amorphous In-Ga-O with In:Ga = 3:1, O atom (bonded to 1 In and 2 Ga; 3.21 Å from the defect) at an O vacancy (charge 0; the missing O was bonded to 3 In; nearest metals In at 1.6 Å, In at 2.2 Å, In at 2.6 Å, In at 2.8 Å and Ga at 3.0 Å)
functional: r2SCAN
remark: such values missed their lab check; a learned potential made the glass
C_Q (e²qQ/h) of ¹⁷O: 5.10 MHz
EFG tensor asymmetry: 0.38

hexagonal GaN, complex of Ge at the Ga position and a vacancy on the N sublattice (GeGa–VN), charge +1, spin 1/2, about C3v symmetry, nucleus: N with 1 Ge at 1.92 Å and 3 Ga at 1.97 Å, 1.92 Å from the atom with the most spin, mean of 3 alike
functional: r²SCAN on HSE06 geometries
remark: in a test radical the isotropic part was over 25% off the all-electron value
¹⁴N isotropic hyperfine coupling constant: 25.7 MHz
¹⁴N anisotropic hyperfine constant b (A∥ = a + 2b): 3.42 MHz